Computed values

Rb2SBr4 (I4/mmm, tetragonal) by r2SCAN+SOC → cell volume per atom 38 A^3/atom